{"compound": "Ga₅InSb₆", "space_group": "P3m1, #156", "system": "neutral In-on-Ga antisite (site 1 of 5), 48-atom cell", "method": "vdW-DF-cx", "theoretical occupied-unoccupied gap [eV]": 0.000}
{"compound": "Y3ZnGa3Ge2", "space_group": "P31m", "system": "neutral Ge vacancy, 27-atom cell", "method": "GGA-PBEsol", "N(E) within ~0.4 eV of EF [states/eV per atom]": 0.442}
{"compound": "ordered ZnS₀.₂₅Se₀.₇₅", "space_group": "Cm, #8", "system": "neutral vacancy on the Se sublattice (site 2 of 3), 32-atom cell", "method": "evGW0@r²SCAN", "theoretical maximum bandgap in the neighbourhood of the Fermi energy [eV]": 3.177, "theoretical occupied-unoccupied gap [eV]": 3.177}
{"compound": "Ga3AlN2As2", "space_group": "Pm", "system": "neutral Al vacancy, 32-atom cell", "method": "r²SCAN", "average displacement of first-nearest-neighbor atoms away from the defect site [Å]": 0.669, "maximum host-atom displacement [Å]": 0.708}
{"compound": "InGa2Al2P5", "space_group": "Cm", "system": "(010) surface, 3.9 Å film", "method": "HSE", "mean nearest-neighbour distance [Å]": 2.309, "slab thickness between the outermost nuclei [Å]": 2.553, "minimum interatomic distance [Å]": 2.283}
{"compound": "Sc₆Se₅Si(010) surface", "space_group": "C2/m, #12", "system": "17.2 Å film", "method": "r²SCAN+D3(BJ)-ATM", "surface energy per unit area [J/m2]": 1.06}
{"compound": "AsO₄Pd(110) surface", "space_group": "I4₁md, #109", "system": "4.6 Å film", "method": "GGA-PBEsol", "N(E) within ~0.2 eV of EF [states/eV per atom]": 0.857}
{"compound": "GeGaSbSe", "system": "Au substituting for Ge in a sheet, 1 in 9", "method": "GGA-PBEsol", "remark": "doubtful", "E_vac − EF [eV]": 4.82}
{"compound": "Al₆C₃N₂", "space_group": "R3̄m, #166", "system": "C-site P (4-fold site), 1 in 12", "method": "GAM", "remark": "doubtful", "net magnetic moment of the simulation cell (spin only) [μB]": 0.126, "largest on-site spin moment [μB]": 0.004}
{"compound": "Pb₁₂S₁₀SeTe", "space_group": "C2/m, #12", "method": "GGA-PBEsol", "enthalpy of mixing ΔH_mix from the C2/m end members Pb₆S₅Te and Pb₆S₅Se [meV atom⁻¹]": 0.401}
{"compound": "SrBi2O4", "space_group": "C2/m", "system": "K substituting for Sr, 1 in 4", "method": "HISS", "theoretical maximum bandgap in the neighbourhood of the Fermi energy [eV]": 2.427, "theoretical occupied-unoccupied gap [eV]": 1.649, "net magnetic moment of the simulation cell (spin only) [μB]": 1, "largest on-site spin moment [μB]": 0.413}
{"compound": "Mg4Ag3", "space_group": "I4/mmm", "system": "(100) surface, 5.0 Å film", "method": "HISS", "E_vac − EF [eV]": 3.65}
{"compound": "Ca₃Cu₂", "space_group": "P4/mbm, #127", "system": "Ca-site Y (6-fold site), 1 in 18", "method": "r²SCAN", "N(E) within ~0.4 eV of EF [states/eV per atom]": 0.661}
{"compound": "RhCo2Ni3Al6", "space_group": "P4/mmm", "method": "GGA-PBEsol", "N(E) within ~0.4 eV of EF [states/eV per atom]": 0.479, "degree of spin polarisation around EF [%]": 5.18, "largest on-site spin moment [μB]": 0.394}
{"compound": "AgAl₇La₂", "space_group": "P4mm, #99", "system": "neutral vacancy on the La sublattice (next to 16 Al), 40-atom cell", "method": "LAK", "N(E) within ~0.4 eV of EF [states/eV per atom]": 0.291}
{"compound": "Cu₅PdTiY", "space_group": "Pmm2, #25", "method": "SevenNet-l3i5 (machine-learned potential)", "transverse sound velocity vt of the polycrystalline aggregate [km s⁻¹]": 2.015, "θD from the mean sound velocity [K]": 274.0}
{"compound": "Co₄Fe₃Ni₂Pt₃", "space_group": "Pm, #6", "system": "Ni-site Al (13-fold site), 1 in 6", "method": "GGA-PBEsol", "substitution energy [eV]": -1.45}
{"compound": "ZrPd2Sb", "space_group": "P63/mmc", "system": "(10-10) surface, 7.7 Å film", "method": "BEEF-vdW", "N(E) within ~0.2 eV of EF [states/eV per atom]": 0.515}
{"compound": "beta-O₇Si₂Y₂", "system": "Si-site vanadium, 1 in 6", "method": "r²SCAN", "remark": "doubtful", "theoretical maximum bandgap in the neighbourhood of the Fermi energy [eV]": 2.889}
{"compound": "LaPSc", "space_group": "I4/mmm, #139", "system": "Sc-site Y, 1 in 10", "method": "PET-OMAD-S (machine-learned potential)", "substitution energy [eV]": 0.36}
{"compound": "Ag₂CuO", "space_group": "C2/m, #12", "method": "HSEsol", "N(E) within ~0.4 eV of EF [states/eV per atom]": 0.129}
{"compound": "CaSe₂Y", "space_group": "P4/mmm, #123", "system": "Ca-site Pb, 1 in 8", "method": "r²SCAN-L", "remark": "doubtful: it includes the strain energy of another functional's geometry", "substitution energy [eV]": 3.70}
{"compound": "Mn₂O₆Ti", "space_group": "P3̄1m, #162", "system": "neutral O interstitial, 27-atom cell", "method": "r²SCAN+rVV10", "remark": "not the ground state", "theoretical maximum bandgap in the neighbourhood of the Fermi energy [eV]": 1.221, "theoretical occupied-unoccupied gap [eV]": 1.221}
{"compound": "ordered InTe₀.₅S₀.₅(110) surface", "space_group": "Pmn2₁, #31", "system": "12.5 Å film", "method": "AM05", "electron affinity (EA) [eV]": 3.95}